First-principles data

bare Mo(110) surface, band of the rock of CH3 bonded to C (mixed with the C-C stretch of CH3 bonded to C; wag of CH2 bonded to C and three Mo; the 3rd highest in wavenumber of 5 such; one mode per cell) at the reacting site after the step ZnEt2 → ZnEt* + Et*, in-plane cell area of 1.1 nm² by rev-vdW-DF2 (remark: not checked against measurements; the product may have lower forms) -> IR band intensity per simulation cell (electric field along the surface normal) 0.0 km/mol
Si dangling bond (backed by two O and one Si) with B in place of the Si near the interface of SiO2 on Si(111), 1.4 Å deep in a-SiO₂, measured from interface 1 by r2SCAN meta-GGA (remark: one site in one model; one charge is only metastable; includes a wider rearrangement of the stack; its depth differs with its charge; the same calculation in HSE06 missed its lab check) -> E(+2/0) − E_V, with E_V of Si -1.04 eV
bare Au(111), ordered monolayer of the carboxylic acid C12H24O3 (R-COOH → RCOO* + ½ H2, R = 11-hydroxyundecyl) by BEEF-vdW on rev-vdW-DF2 geometries (remark: this kind of calculation missed its lab check; without the herringbone reconstruction) -> surface density that minimises the energy per adsorbed molecule (3.92, 4.58 and 5.49 compared) 4.58 molecules/nm²
hydroxylated bixbyite In₂O₃(111) surface with 3.4 bridging OH groups per nm², surface O atom (bonded to 3 In; accepting an H bond from N; 0.4 Å below the adsorbate-free surface's top heavy atom) beside reacted Hf(NEtMe)4 (turned into C12H33HfN4 (with H from the slab, on O)), adsorbate coverage of 0.56 per nm² by PBEsol ΔSCF on r2SCAN+rVV10 geometries (remark: its lab check passed, but had no case like this; other products may be lower) -> binding energy E_b of the oxygen 1s level with respect to the vacuum level of the surface without adsorbates (calibrated to one measured line) 533.69 eV, O 1s BE shift from the substrate signal -0.37 eV
isolated Ni adatom on Ag(111) at an A step (square microfacet) by transition-state theory on PBEsol with r2SCAN+rVV10's prefactor (remark: the same calculation in r2SCAN+rVV10 missed its lab check on barriers; functionals disagree on its spin) -> Γ_hop per path for step descent at 25 °C 1.1 s⁻¹, Γ_hop per path for step descent at 100 °C 330 s⁻¹, Γ_hop per path for step descent at 250 °C 220000 s⁻¹, Γ_hop per path for step descent at 400 °C 8.1e+06 s⁻¹
Nb atom inserted into amorphous Ta₅₀Si₂₀N₃₀, starting positions at the largest voids, after relaxation, mean over sites by PBEsol on r2SCAN geometries (remark: the same calculation in r2SCAN missed its lab check; a learned potential made the glass; single hops understate the barrier to diffusion) -> lowest barrier for a single hop 1.68 eV
gaseous S(NHMe), name: (methylamido)sulfur by ωB97M-V//ωB97X-D3(BJ) (remark: not checked against measurements) -> adiabatic ionization energy 8.11 eV
V_Si near the SiO₂/Si₀.₇₅Ge₀.₂₅(110) interface (Si₀.₇₅Ge₀.₂₅ pseudomorphic to Si), 6.5 Å deep in Si₀.₇₅Ge₀.₂₅ from interface 2, site coordinated by 2 Ge and 2 Si by HISS (remark: one site in one model; one charge is only metastable; a nearby site is lower; a lower state of another sort isn't counted; the defect moves or rebonds away from this site; the same calculation in HSE06 missed its lab check) -> -2/-3 trap level above the Si₀.₇₅Ge₀.₂₅ valence band edge 1.43 eV
HfO₂/Ge(001) interface, O atom (bonded to 3 Hf at 2.06 to 2.19 Å; 3.7 Å from the defect's centre; 1.9 Å into the amorphous HfO2 from the interface) at a Ge dangling bond (backed by three Ge) (charge 0; spin moment 1 μB; 0.4 Å into the Ge from the interface) in a stack by HSE06 ΔSCF (remark: atoms' shifts narrowly missed their lab check; one small model of the interface; the mean of any spin-split line; includes a wider rearrangement of the stack) -> change in the same atom's O 1s binding energy on introducing the defect 0.30 eV
(101) surface of α-cristobalite SiO₂ with 4.9 Q³ silanols/nm², band of the bend of OH bonded to Hf and Si (mixed with the Si-O stretch of OH bonded to Si; one mode per cell) at the reacting site before the step O-Hf(OMe)3* + H2S → O-Hf(OMe)2(SH)* + MeOH (earlier: Hf(OMe)4 monomer binds at O-H and loses OMe as MeOH), in-plane cell area of 1.6 nm² by rev-vdW-DF2 (remark: not checked against measurements) -> IR band intensity per simulation cell (electric field along the surface normal) 62 km/mol
hafnium zirconate [Pc, #7], strontium-tantalum pair (Sr_Hf–Ta_Hf), polar orthorhombic phase, Hf and Zr in alternate (001) planes, charge 0, spin 1/2, about C1 symmetry, nucleus: Ta with 7 O at 1.85 to 2.28 Å, part of the defect, 3.74 Å from the atom with the most spin by HSE06 hybrid DFT (remark: transition-metal guests' couplings missed their lab check; this charge is never the stable one; the isotropic part lacks core polarization; in a test radical the isotropic part was over 25% off the all-electron value) -> A_dip(¹⁸¹Ta) (A∥ = A_iso + 2A_dip) 0.12 MHz
CCHCC* → CCHC* + C* on an Si-terminated (210) surface of HfSi, with the axis convention b < c < a by harmonic transition-state theory on rev-vdW-DF2 (remark: this method missed its lab check on barriers; the surface itself rearranges) -> log10(k_rev/s⁻¹) at 300 °C, per site at unit coverages 4.6
amorphous Ga-Zn-O with Ga:Zn = 5:1, Ga atom (bonded to 5 O; to 4 O without the defect; 3.67 Å from the defect) at an O vacancy (charge +2; the missing O was bonded to 2 Ga and 1 Zn; nearest metals Zn at 2.2 Å, Ga at 2.4 Å, Ga at 2.9 Å, Zn at 3.3 Å and Ga at 3.3 Å) by r2SCAN meta-GGA (remark: such values missed their lab check; a learned potential made the glass; includes a lasting rearrangement of the glass) -> ⁷¹Ga quadrupolar coupling constant C_Q 17.1 MHz, electric-field-gradient (EFG) asymmetry η 0.48
β-Si₃N₄(0001) with no adsorbed species, band of the rock of CH3 bonded to two Si (mixed with the umbrella of CH3 bonded to two Si; one mode per cell) at the reacting site after the step SiMe3(NMe2) → SiMe3* + NMe2*, in-plane cell area of 1.5 nm² by rev-vdW-DF2 (remark: not checked against measurements; the product may have lower forms) -> IR band intensity per simulation cell (electric field along the surface normal) 0.1 km/mol
solid Tm(C17H29)2(BH4) (C17H29 has SMILES CC(C)(C)c1cc(C(C)(C)C)[c-](C(C)(C)C)c1), 2 formula units per primitive cell of the C2/c molecular crystal by rev-vdW-DF2 (remark: this method missed its lab check on differences between like compounds; this functional's sublimation energies depend on the pseudopotentials) -> energy of sublimation in the static-lattice approximation 165.8 kJ mol⁻¹, subl. enthalpy (298 K, ΔE_static − 2RT approximation) 160.9 kJ mol⁻¹, cohesive energy of the crystal relative to unrelaxed molecules 173.3 kJ mol⁻¹, energy of the gas-phase optimised molecule relative to the isolated molecule in its crystal conformation -7.5 kJ mol⁻¹
amorphous oxide with a metal composition of In:Ga:Zn = 1:2:1, O atom (bonded to 1 In, 1 Ga and 2 Zn; 2.87 Å from the defect) at an O vacancy (charge +2; the missing O was bonded to 2 In and 1 Ga; nearest metals Ga at 2.4 Å, In at 2.4 Å, In at 2.4 Å, Zn at 3.0 Å and In at 3.6 Å) by r2SCAN meta-GGA (remark: not checked against measurements; a learned potential made the glass; without the cell's charged background, about 0.2 eV higher per unit of positive charge; with the core hole its sign may differ) -> O 1s binding energy shift without final-state effects, relative to the O average in the defect-free film 0.76 eV, initial-state O 1s core-level binding energy shift relative to the same atom in the defect-free structure 0.57 eV
sphalerite (zinc monosulfide), substitutional ruthenium on the zinc site by r2SCAN meta-GGA (remark: this charge state isn't settled) -> r_min(Ru–S), charge state q = 0 2.32 Å, ruthenium displacement from the lattice site in the 0 charge state 0.01 Å
bare monoclinic HfO2(001), Cl atom (in Cl4Ta; bonded to Ta; one of 2 alike) of reacted TaCl5 (split into Cl4Ta (on Hf and O) and Cl (on Hf)), coverage 0.95 per nm² by r2SCAN ΔSCF on r2SCAN+rVV10 geometries (remark: its lab check passed, but had no case like this; the surface is metastable, as it has a lower form; other products may be lower) -> binding energy E_b of the chlorine 2p3/2 level with respect to the vacuum level of the surface without adsorbates (calibrated to one measured line) 203.95 eV
amorphous Ga-Zn-O with Ga:Zn = 1:1, Zn atom (bonded to 4 O at 1.92 to 2.01 Å), defect-free quenched configuration #7 by r2SCAN with semicore states (remark: such values missed their lab check; a learned potential made the glass) -> ⁶⁷Zn quadrupolar coupling constant C_Q 17.1 MHz
a single H adatom on monolayer MoSe2 by transition-state theory on rev-vdW-DF2 with r2SCAN+rVV10's prefactor (remark: the same calculation in r2SCAN+rVV10 missed its lab check on barriers) -> hopping rate per path in the easiest direction at 25 °C 4.3e-05 s⁻¹, hopping rate per path in the easiest direction at 100 °C 0.15 s⁻¹, hopping rate per path in the easiest direction at 250 °C 1700 s⁻¹, hopping rate per path in the easiest direction at 400 °C 310000 s⁻¹
CoH(PF₃)₃ adsorbed on the Co/Si-terminated CoSi₂(110) surface by rev-vdW-DF2 -> net adsorbate charge (Bader partitioning of the electron density) -0.45 e, work function change upon adsorption at one adsorbate per 1.62 nm² 0.30 eV, highest-frequency harmonic mode of the adsorbate 1423 cm^-1
gaseous S2F10, name: disulfur decafluoride by binary-encounter-Bethe (BEB) theory on G0W0 levels//ωB97X-D3(BJ) (remark: not checked against measurements) -> Maxwellian electron-impact ionization rate coefficient at T_e = 2 eV 2.5e-17 m³/s, Maxwellian electron-impact ionization rate coefficient at T_e = 3 eV 4.8e-16 m³/s, Maxwellian electron-impact ionization rate coefficient at T_e = 5 eV 6.4e-15 m³/s, Maxwellian electron-impact ionization rate coefficient at T_e = 10 eV 5.8e-14 m³/s
oxidation of the Si–H bond of SiH₃-H in aqueous H₂O₂/HCl solution, one-step oxidation mechanism, with 3 additional explicit waters, etchant as a preformed complex at 1 M by DLPNO-CCSD(T)/CBS//B3LYP-D4 plus ωB97M-V/SMD solvation (remark: this method missed its lab check; the change with temperature is unreliable; another saddle is lower in this method) -> common logarithm of the transition-state theory (TST) rate per bond per second with 1 molar pre-associated etchant at 80 °C -9.9
Al(dmap)Cl2 adsorbed on Al/Cu-terminated η2-CuAl(001) (axes b < c < a), dmap: 1-dimethylamino-2-propoxide by r2SCAN+rVV10//rev-vdW-DF2 (remark: the same calculation in rev-vdW-DF2 missed its lab check on binding energies) -> free energy of adsorption with harmonic vibrational contributions at 200 °C and 10 Pa -0.76 eV, free energy of adsorption with harmonic vibrational contributions at 300 °C and 10 Pa -0.47 eV, free energy of adsorption with harmonic vibrational contributions at 400 °C and 10 Pa -0.18 eV